formula & space group & functional & theoretical least direct gap by G0W0 with spin-orbit coupling [eV] & theoretical excess of the least direct gap over the band gap by G0W0 with spin-orbit coupling [eV] \\
\hline
scheelite-type ScVO4 & I41/a & G0W0 from r²SCAN & 4.11 & 0.00 \\